Simulation summary

| compound | symmetry | method | C13 [GPa] | C33 [GPa] | C44 [GPa] | polycrystalline Poisson's ratio ν (Hill average) |
|---|---|---|---|---|---|---|
| CsKNaSb | P-3m1 | DFT (PBEsol) | 7.18 | 18.49 | 8.28 | 0.229 |